Simulation summary

PBEsol run on double perovskite Ba2LiOsO6 finished: average DOS within approximately ±0.4 eV of the Fermi level = 0.516 states/eV per atom
r2SCAN run on zinc-blende indium arsenide [F-43m, cubic], neutral In(As), 32-atom cell finished: average outward movement of the atoms coordinating the defect site = 0.104 angstrom, maximum change in position of a host atom = 0.104 angstrom
HSE06 run on Fe3Co2 [I4/mmm], (001) surface, 14.1 Å film (remark: doubtful: it includes the strain energy of another functional's geometry) finished: surface energy per unit area = 2.59 J/m²
PBEsol run on Zr3Zn4In2 [C2/m, monoclinic], (010) surface, 4.4 Å film finished: average DOS within approximately ±0.2 eV of the Fermi level = 1.011 states/eV per atom
PBEsol run on Ru2Al3 [I4/mmm, tetragonal], Mo(Ru), 1 in 10 finished: average DOS within approximately ±0.4 eV of the Fermi level = 0.337 states/eV per atom
PBEsol run on Rb2CuCl2Br2 [Cmce], (001) surface, 10.7 Å film finished: electron affinity χ = 5.54 eV
vdW-DF2 run on BaCu3O4 [Cmmm, orthorhombic] (remark: doubtful: the moment doesn't fit the electron count, so bands are partly filled on this k-mesh) finished: largest atomic spin magnetic moment = 0.299 Bohr magnetons
r2SCAN run on Mg2CdY3Au2Ag [Amm2, orthorhombic] finished: average volume per atom = 22.7 Å^3/atom
HSE06 run on MgZn5B2N6 [I4/mmm, tetragonal] finished: average DOS within approximately ±0.4 eV of the Fermi level = 0.017 states/eV per atom
PBEsol run on thulium, film, in (001) orientation,, about 8 Å thick, with Zr for the outermost Tm finished: largest atomic spin magnetic moment = 1.319 Bohr magnetons
SOGGA11 run on Nb5Si2P [Fmmm, orthorhombic], Zn(Si), 1 in 8 (remark: doubtful: it includes the strain energy of another functional's geometry) finished: substitution energy = 1.26 eV
PBEsol run on Ir3Rh3Pt2Al8 [Fmm2, orthorhombic] finished: average DOS within approximately ±0.4 eV of the Fermi level = 0.267 states/eV per atom, frequency of the highest optical mode at Γ in the computed cell = 342.8 1/cm, Rh3PtAl4–Ir3PtAl4 mixing energy (Pmmm endmembers as reference) = 1.205 meV atom⁻¹
PBEsol run on Si8C7Ge [Pmm2, orthorhombic], B(C) (site 2 of 5), 1 in 14 finished: average DOS within approximately ±0.4 eV of the Fermi level = 0.034 states/eV per atom
r2SCAN run on Hf6CN2 [P-31m, trigonal] finished: unit cell dimension a = 5.610 angstrom, c = 5.212 angstrom
r2SCAN run on InNO2 [P3121, trigonal] finished: average volume per atom = 15.4 Å^3/atom
PBEsol run on Ge8S3SeTe4 [P1], Al substituting for Ge (site 2 of 8), 1 in 16 finished: unit cell dimension a = 3.984 angstrom, cell parameter along the b axis = 8.998 angstrom, c = 10.77 angstrom, doped-site bond distance d_avg, averaged over the 6 nearest neighbours = 2.829 angstrom, ΔV_atom/V_atom = -2.400 %
SCAN+rVV10 run on K2TlBr3 [Immm, orthorhombic], (010) surface, 9.8 Å film finished: E_vac − E_VBM = 5.93 eV
PBEsol run on InAu2Sb [P4/mmm], (110) surface, 11.2 Å film (remark: doubtful: this method may have relaxed the cell to another structure than the given one) finished: electron work function = 4.33 eV
EAM (force field) run on Pt2CoCu4 [C2/m, monoclinic] finished: average volume per atom = 12.3 Å^3/atom
GFN1-xTB (tight binding) run on diamond-cubic germanium [Fd-3m, cubic] finished: average DOS within approximately ±0.4 eV of the Fermi level = 0.060 states/eV per atom, G_H = 33.24 GPa, modulus of elasticity (Hill average) = 86.00 GPa, C11 = 104.4 GPa, C12 = 51.98 GPa, C44 = 38.97 GPa; vs lab value: shear modulus = 52 GPa (300 K, sqrt(C44(C11-C12)/2) from single-crystal constants), Young's modulus = 130 GPa, C11 = 128.35 GPa (single crystal, 298 K), C12 = 47.9 GPa (diamond, single crystal), C44 = 66.7 GPa (300 K)
r2SCAN-L run on Ba2Mg17 [R-3m, rhombohedral], K(Ba), 1 in 4 finished: average DOS within approximately ±0.4 eV of the Fermi level = 0.513 states/eV per atom
HSE06 run on NbMnAs [P-62m, hexagonal], (10-10) surface, 11.1 Å film (remark: not the ground state; doubtful) finished: electron work function = 3.92 eV
HSE06 run on ZrMo4 [I4/m, tetragonal], (100) surface, 14.3 Å film finished: theoretical band gap = 0.00 eV
r2SCAN run on V2Pd5 [C2/c, monoclinic], (001) surface, 10.5 Å film finished: mean nearest-neighbour (NN) spacing = 2.570 angstrom, distance between the top and bottom atomic planes of the slab = 9.636 angstrom, min. internuclear distance = 2.490 angstrom